Simulation summary

* ScAu2Si (No. 63): DFT-r2SCAN mean atomic volume 17.5 Å3/atom
* ThCd2 (No. 191): PET-OMat-S (machine-learned potential) mean atomic volume 26.0 Å3/atom
* Hf2ZrAuN (No. 123): DFT-r2SCAN mean atomic volume 17.1 Å3/atom
* CdZn2SSe2 (No. 119): DFT-r2SCAN mean atomic volume 23.5 Å3/atom
* Ba4Sr4Ca5 (No. 87): PET-OMat-S (machine-learned potential) mean atomic volume 52.6 Å3/atom
* Cs5KS6 (No. 38): DFT-r2SCAN mean atomic volume 38.6 Å3/atom
* ZrPd2Sn (Fm-3m): mBEEF mean atomic volume 17.6 Å3/atom
* AgSn5 (No. 65): DFT-PBEsol (remark: doubtful: it relaxed to a cell whose proportions differ from the given one's by over 8%) mean atomic volume 24.6 Å3/atom
* Tl2ReCl2Br4 (No. 12): PET-OMat-S (machine-learned potential) (remark: not the ground state) mean atomic volume 31.9 Å3/atom
* CaZnSe2 (No. 65): DFT-HSE06 mean atomic volume 30.5 Å3/atom
* W2Co3Cu2Ni (No. 5): DFT-r2SCAN mean atomic volume 11.9 Å3/atom
* Sr2Sc2CuAgTe6 (No. 38): PET-OMAD-S (machine-learned potential) mean atomic volume 27.3 Å3/atom